1. rhombohedral Mg1 O2 Zn1 (No. 160), (11-20) facet, t_film = 9.7 Å: PBE0@PBE conduction band minimum below the vacuum level 3.02 eV
2. BaAl4 (I4/mmm), Si substituting for Al (4-fold site), 3.12% Si: PBEsol lattice parameter along the a axis 4.521 Å, cell length c 11.17 Å, average distance from the impurity site to the 4 nearest atoms 2.631 Å, relative variation of the volume per atom -0.394 %
3. trigonal Ge2 Sn1 (No. 156), (11-20) facet, 8.5 Å thick hydrogen-passivated film: r2SCAN surface energy γ relative to the bulk crystal and gas-phase H2 0.349 J/m²
4. orthorhombic Ge2 Ni1 Zr1 (No. 31): PBEsol N(E) within ~0.2 eV of EF 0.434 states/eV per atom
5. CoB (Pnma): rVV10 (remark: doubtful: it includes the strain energy of another functional's geometry) formation energy -0.33 eV atom⁻¹
6. WSe2, neutral W-on-Se antisite in a sheet, 36-atom cell, Se-rich: r2SCAN (remark: doubtful: it includes the strain energy of another functional's geometry) formation energy E_f 8.23 eV
7. nickel subsulfide, thin film exposing the (10-11) face, roughly 8 Å in thickness, outermost Ni sites occupied by Cr: LDA computed Eg 0.00 eV
8. hcp cobalt, (10-10) facet, t_film = 8.6 Å: PBE surface energy σ 2.28 J/m² [measured: Co (β (HCP), P63/mmc): mean surface energy = 2.1 J/m²]
9. rhombohedral tantalum disulfide (No. 166), freestanding sheet, number of layers: 1: PBE+D3(BJ) cleavage energy Ecl 0.57 J/m²
10. fluorite-type cobalt disilicide: PBEsol N(E) within ~0.4 eV of EF 0.353 states/eV per atom
11. InGa3Se2S2 (P3m1), Si substituting for Ga (next to 1 Ga and 3 Se), 1 in 12: PBE+D3(BJ) lattice parameter along the a axis 3.756 Å, cell length c 15.62 Å, average distance from the impurity site to the 4 nearest atoms 2.386 Å, relative variation of the volume per atom -0.849 %
12. rhombohedral Ba1 Ca1 F4 (No. 166), (11-20) facet, t_film = 6.2 Å: optB88-vdW ionization energy 6.48 eV